{"formula": "Ta2CrMn2Re", "sg": "C2/m", "xc": "r2SCAN meta-GGA", "remark": "doubtful", "mean distance from the Re site to its 12 nearest neighbours [Å]": 2.700}